{"formula": "Si2CN4", "sg": "#41", "case": "Sn-for-Si substitution", "xc": "DFT-r2SCAN", "distance from the Sn atom to its nearest neighbour, N (charge 0) [Å]": 1.99, "displacement of the Sn atom from the lattice site (charge 0) [Å]": 0.27, "distance from the Sn atom to its nearest neighbour, N (charge -2) [Å]": 2.19, "displacement of the Sn atom from the lattice site (charge -2) [Å]": 0.81}